DFT results

At the HSE06 hybrid DFT level, Si on an outer site of N in free-standing monolayer WSi2N4 (remark: a shallow level, mostly set by the cell's size; depends on the cell's size; such values missed their lab check) shows a (0/1-) acceptor level above the valence band of 0.45 eV, a (0/1-) acceptor level below the conduction band of 2.19 eV and a vacuum-referenced (0/-1) charge transition level of -5.04 eV.

At the r2SCAN on r2SCAN+rVV10 geometries level, a Mo atom (in ClMoO2; bonded to 2 O and Cl, and to 2 Si and Ti of the surface) of reacted MoO2Cl2 (split into ClMoO2 (on Si and Ti) and Cl (on Ti)) on clean (001)-oriented C54 TiSi₂ surface (surface coverage 0.64 nm⁻²) (remark: the thin slab distorts; the surface is metastable, as it has a lower form; other products may be lower) shows a ground-state QTAIM charge of Mo of 1.03 e, a final-state Bader charge of Mo, including the core-hole charge of 0.66 e and an adsorbate's uptake of Bader electrons in response to core ionisation (overstates the charge transfer) of 1.23.

At the rev-vdW-DF2 level, the decomposition of surface-bound PF₂O to surface-bound PFO and fluorine adatom on Rh(211) (remark: not checked against measurements) shows a reaction energy for separately adsorbed reactants and products of -0.03 eV.

According to DFT (PBEsol), the Σ57 (445)[1-10] symmetric tilt grain boundary in CsCl-type IrAl (remark: not checked against measurements) has a separation work of 3.57 J/m^2.

According to optB88-vdW//rev-vdW-DF2, C2H2 adsorbed on Al-terminated γ-TiAl(110) (remark: the same calculation in rev-vdW-DF2 missed its lab check on binding energies) has a harmonic Gibbs free energy of adsorption at 10 Pa and 200 °C of -1.36 eV, a harmonic Gibbs free energy of adsorption at 10 Pa and 300 °C of -1.11 eV and a harmonic Gibbs free energy of adsorption at 10 Pa and 400 °C of -0.85 eV.

According to r2SCAN+rVV10, O₃ on the bare (110) surface of rutile TiO₂ (associative (non-dissociative) adsorption at 0.87 nm⁻²) (remark: the gap nearly closes, so it's sensitive to the cell and method; depends on the slab's thickness) has an E_ads (negative for stable adsorption) of -0.90 eV.

According to RPBE + transition-state theory with a kT/h prefactor, Si dangling bond back-bonded to two Si and one O near the HfSiO₄/Si(001) interface (0.6 Å into the Si from interface 2, the lower (001) face of Si against HfSiO4, total charge 0, reaction: Si• + H2 → Si-H + H) (remark: one path at one site in one model; the released atom ends up bonded, not free; the same calculation in HSE06 missed its lab check) has a base-10 logarithm of the zero-point-corrected forward rate in s⁻¹ at 125 °C of 5.6, a base-10 logarithm of the zero-point-corrected forward rate in s⁻¹ at 400 °C of 8.8, a base-10 logarithm of the reverse rate constant (s⁻¹) including zero-point energy at 125 °C of 4.6 and a base-10 logarithm of the reverse rate constant (s⁻¹) including zero-point energy at 400 °C of 8.2.

At the r2SCAN+rVV10 level, one He atom on free-standing monolayer 1H-WSe2 with two Se vacancies, one in each face and as close as they can be (remark: r2SCAN+rVV10 missed its lab check on the few such cases measured) shows an E(physisorbed system) − E(clean surface) − E(free adsorbate) of -0.021 eV.

According to r2SCAN+rVV10, a gain peak (mostly the Si-H stretch of SiH2 bonded to C and Cl) in the infrared difference spectrum (after less before, reacting groups only, field normal to the surface, 20 cm-1 line width) of the step SiH2Cl2(g) → SiH2Cl* + Cl* (at the two atoms of one dimer (bare Si and bare C)) on otherwise H-covered Si(001)-2×1 (2.4 nm² cell) (remark: the product may have lower forms) has a harmonic normal-mode frequency of 2178 cm⁻¹.

At the LAK + Boltzmann transport with a constant mean free path level, B1 YAs (cell and coordinates from the r²SCAN meta-GGA) (remark: the same calculation in r2SCAN missed its lab check; the mean Hall coefficient's sign depends on the scattering that is assumed) shows a normal Hall coefficient at 295 K (low field, negative for n-type conduction) of -24.2 ×10⁻¹⁰ m³/C.

According to RPBE//rev-vdW-DF2, the reaction cod* → cyclo[CCH2CH2CHCHCH2CH2CH]* + H* on Ru(0001) (cod: 1,5-cyclooctadiene) has a forward activation barrier from the adsorbed reactant of 0.22 eV and an energy of the activated complex relative to the reactant in the gas phase of 0.11 eV.

At the transition-state theory on optB88-vdW//r2SCAN+rVV10 level, the reaction Mo(NMe2)4 → Mo(NMe2)3* + NMe2* (Mo(NMe2)4 = tetrakis(dimethylamido)molybdenum) on bare Mo(110) slab (surface cell area 1.12 nm², p = 10 Pa) (remark: r2SCAN+rVV10 missed its lab check on sticking probabilities; a higher saddle may lie on the way; other bonds change too) shows a log10 of the rate constant of the reverse reaction in s⁻¹ at 250 °C of 3.5 and a decadic logarithm of the reaction probability per incident molecule at 250 °C of 0.0.

According to PBEsol + Boltzmann transport with a constant relaxation time, MgGa2 in Pbam (r2SCAN structure, axes c < a < b) (remark: the same calculation in r2SCAN missed its lab check on Hall coefficients for a constant mean free path; so anisotropic that a polycrystal's value can lie far from the mean) has an ordinary RH at 295 K (H ∥ a, low-field limit, negative if electron-like) of 1.65 ×10⁻¹⁰ m³/C, an ordinary low-field Hall coefficient RH for B ∥ b at 295 K (negative for electrons) of -1.09 ×10⁻¹⁰ m³/C, an ordinary part of the weak-field Hall coefficient at 295 K for H//c (RH < 0 if electron-like) of 5.97 ×10⁻¹⁰ m³/C and a direction-averaged initial slope dρ_H/dB of the ordinary Hall resistivity at 295 K (negative if electron-like) of 2.18 ×10⁻¹⁰ m³/C.

At the B2GP-PLYP-D3(BJ)//ωB97X-D3(BJ) level, the gas-phase dissociative electron attachment e⁻ + Sb(iPr)Cl2 → Sb(iPr)Cl + Cl⁻ (remark: not checked against measurements) shows a thermochemical threshold at 0 K of -0.07 eV.

According to HISS, oxygen vacancy (V_O) in the vicinity of the Al₂O₃/Al₀.₂₅Ga₀.₇₅N(0001) interface (N-face (000-1) Al₀.₂₅Ga₀.₇₅N/a-Al₂O₃ interface 2, site 3.9 Å into the Al₂O₃, bonded to 4 Al, EF = E_VBM of Al₀.₂₅Ga₀.₇₅N, μ from O₂ molecules) (remark: one site in one model; a lower structure may be missing; not checked against measurements) has a formation energy, charge state +2 of -1.88 eV.

According to HSE06 hybrid DFT, substitutional C at the Se site in a freestanding 2H-WSe₂ monolayer under a tensile biaxial strain of 2% (remark: a lower bound, as the guest's own compounds aren't counted; not checked against measurements) has a formation energy in the neutral charge state in the W-rich limit, with C referenced to graphite of 2.43 eV and a formation energy in the neutral charge state in the Se-rich limit, with C referenced to graphite of 3.39 eV.

At the r2SCAN meta-GGA level, a free-standing (111) slab, 0.46 nm thick, of cubic Al in Fm-3m (at 300 K, for charge transport in the [10-1] direction in a slab of 2 atomic planes) (remark: not checked against measurements) shows a G_ball/W (ΔEF = -0.2 eV) of 9.83 G₀/nm, a G_ball/W (ΔEF = -0.1 eV) of 10.1 G₀/nm, a G_ball/W (ΔEF = +0.1 eV) of 10.1 G₀/nm and a G_ball/W (ΔEF = +0.2 eV) of 9.45 G₀/nm.

At the HSE06 on r2SCAN+rVV10 geometries level, layered hexagonal (held flat) AlN with Y on 16.7% of the cation sites (clamped to the wurtzite phase's (0001) plane at +2% biaxial strain, one quasi-random Al40Y8N48 cell) (remark: not checked against measurements) shows an anion-aligned VBM shift from the wurtzite film of 1.19 eV and a conduction band minimum relative to that of the wurtzite film, aligned at the anions of -0.10 eV.

At the HSE06 hybrid DFT level, cobalt replacing gallium (CoGa) in cubic GaP (most stable geometry for each charge state) (remark: not checked against measurements) shows a triply degenerate eigenvalue of the elastic dipole tensor (q = -1, EF = Ev, > 0 for dilatation of the crystal) of -1.3 eV.

At the r2SCAN+rVV10 level, one Mo atom on free-standing monolayer 1T-PtSe2 with one Se vacancy in the upper face (where it lands from above) (remark: this method missed its lab check) shows a vertical displacement from the sheet midplane, upward positive of 1.19 Å.

At the r2SCAN meta-GGA level, the nitrogen dangling bond (two silicon neighbors) with added hydrogen close to the interface between Si₃N₄ and (001) silicon (4.1 Å into the a-Si₃N₄ from interface 2) (remark: one site in one model; shallow levels aren't counted; a lower structure may be missing) shows a single stable charge state over the full range of EF in the Si gap of 0.00 e.

At the r2SCAN with HSE06 band edges level, an interstitial zinc atom (Znᵢ) in orthorhombic Si₂CN₄ in Aea2 (remark: a lower state may be missing; a further charge may be stable) shows a highest stable charge q of 2 e and a lowest thermodynamically stable charge state of 0.00 e.

At the ωB97M-V//PBE0-D3(BJ) level, the gas-phase reaction CH3C(CH3)2CH3 → CH3C(CH3)CH3 + CH3 shows a reaction enthalpy ΔrH at T = 298 K of 364.2 kJ/mol.

According to r2SCAN+rVV10, the reaction O-H* + Hf(NMe2)4 → O-Hf(NMe2)3* + HNMe2 (Hf(NMe2)4 = tetrakis(dimethylamido)hafnium) at a full inhibitor layer of butanoic acid (bound by nPrCOOH + OH* → C4H7O2* + H2O; 3.4 per nm²) on a-SiO₂ (4.1 OH/nm²) (lateral cell area: 1.45 nm²) (remark: not checked against measurements; an unconfirmed saddle; one patch of a glass that a learned potential made; the slab has a lower form) has an apparent barrier (transition state vs. separated reactants) of 0.33 eV and an activation barrier from the adsorbed state of 1.16 eV.